DFT results

According to r2SCAN+rVV10, the reaction Mo(CO)3(cht·H)* + H2 → MoH(CO)3* + cht·H2 on amorphous SiO2 with 4.1 OH per nm², carrying the product of O-H* + Mo(cht)(CO)3 → O-Mo(CO)3(cht·H)* (1.45 nm² cell) (remark: one patch of a glass that a learned potential made; the slab has a lower form) has a r(Mo–H) for the bond formed, product structure of 1.74 Å.